## β-ZrSi, neutral point defect Va_Zr, Zr-rich limit
r2SCAN results
E_form: 3.90 eV

## Mo0.5W0.5Se2 [P63/mmc], random alloy
r2SCAN+rVV10 results
enthalpy of formation: -0.69 eV/atom

## AgCuS (110) surface [Pnma], top layer Ag, then Cu2S2, from the bulk band edges
r2SCAN results
electron affinity (EA): 4.37 eV

## B20 PtAl, neutral point defect Va_Al, Al-rich limit
r2SCAN results
E_form: 3.25 eV